ScAl7N8 in Cm, Pt on Sc's site, an ordered alloy; DFT-HSE06; distance from the Pt atom to its nearest neighbour, N (charge -3): 2.07 Å; displacement of the Pt atom from the lattice site (charge -3): 0.62 Å